A surface Cu atom (bonded to 9 Cu, and to Cl of the adsorbate; level with the adsorbate-free surface's top heavy atom; one of 6 alike) beside reacted Cl2 (split into 2 × Cl (on Cu)) on clean (111) surface of copper (coverage 1.14 per nm²) was studied in r²SCAN on r²SCAN+rVV10 geometries (remark: other products may be lower), where its Bader charge of Cu (ground state) equals 0.13 e, its Bader charge of Cu (with the core hole, counting its charge) equals 0.63 e and its range of the initial-state Cu 2p3/2 shifts over the like atoms (highest less lowest) equals 0.10 eV.